Calculated properties

With r2SCAN+rVV10, we obtain for Hf/Pt(111) (single adatom) (remark: the program warned about an electronic state) a distance to the nearest Pt atom (at the easiest hop's saddle) of 2.40 Å, a height above the clean surface's outermost atom (at the easiest hop's saddle) of 1.78 Å, a Bader charge (at the easiest hop's saddle) of 1.65 e and a magnitude of its Hirshfeld spin moment (at the easiest hop's saddle) of 0.00 μB.